Computed values

Task: estimate the HISS result for Nb2PtSi2 (Immm).
Answer: N(E) within ~0.2 eV of EF 0.260 states/eV per atom

Q: What does mBEEF give for δ′-niobium mononitride (at 2.5 GPa)?
A: The N(E) within ~0.2 eV of EF is 0.185 states/eV per atom and the average electron speed at the Fermi level is 4.710 10⁵ m/s.

Task: estimate the WC result for ZrTe (P-6m2) (-1.5% uniaxial strain along [11-20]).
Answer: N(E) within ~0.2 eV of EF 0.160 states/eV per atom, average electron speed at the Fermi level 2.483 10⁵ m/s, energy difference ΔE with respect to the unstrained lattice 1.768 meV/atom and uniaxial normal stress (compression negative) -1.635 GPa

Q: What does r²SCAN give for tetragonal LaRu2GeSi (I4mm, tetragonal) (on the lattice of LaCo2GeSi)?
A: The N(E) within ~0.2 eV of EF is 0.534 states/eV per atom, the isotropically averaged Drude plasma energy is 4.556 eV, the intraband plasma frequency ωp (E ∥ ab) is 3.944 eV, the ħω_p,c is 5.583 eV, the ρ × λ (directional average) is 13.64 10⁻¹⁶ Ω m² and the ab-plane ρ × λ is 16.83 10⁻¹⁶ Ω m².